DFT results

With r2SCAN ΔSCF on r2SCAN+rVV10 geometries, we obtain for a C atom (in C6H18N3Si; bonded to 2 H and N, and to Si of the surface) of reacted SiH(NMe2)3 (split into C6H18N3Si (on N and Si) and H (on N)) on beta-Si3N4 (0001) (clean surface) (coverage 0.67 per nm²) (remark: its lab check passed, but had no case like this; the surface is metastable, as it has a lower form; other products may be lower) a C 1s binding energy (referenced to the vacuum level of the adsorbate-free surface, calibrated to one measured line) of 290.30 eV.

Calculations on a C atom (in C7H11NZr; bonded to 3 H and N; one of 2 alike) of the adsorbed product of the step O-H* + O-Zr(C5H5)(NMe2)2* → (O)2Zr(C5H5)(NMe2)* + HNMe2 (earlier: ZrCp(NMe2)3 binds at O-H and loses NMe2 as HNMe2) on (-111)-oriented monoclinic ZrO2 after surface hydroxylation (4.5 × 10¹⁴ OH/cm² in bridging sites) (coverage 0.75 per nm²) with PBEsol ΔSCF on r2SCAN+rVV10 geometries (remark: its lab check passed, but had no case like this; the product may have lower forms) yield a C 1s binding energy (referenced to the vacuum level of the adsorbate-free surface, calibrated to one measured line) of 289.88 eV.